With ωB97M-V/SMD//B3LYP-D4 with no outer waters, we obtain for [SnF4(H2O)2](aq) (octahedral structure, 2S + 1 = 1) a min. Sn-F Wiberg bond order (WBO) of 0.51, a maximum Sn–F Wiberg bond index of 0.52 and a Wiberg bond index between tin and the aqua ligand of 0.34.
With ωB97M-V/SMD//B3LYP-D4 with no outer waters, we obtain for [SnF3(H2O)3]⁺(aq) (octahedral structure, 2S + 1 = 1) a min. Sn-F Wiberg bond order (WBO) of 0.53, a maximum Sn–F Wiberg bond index of 0.54, a lowest Sn–H2O bond order (Wiberg) of 0.36 and a Sn–H₂O Wiberg bond order (highest value) of 0.38.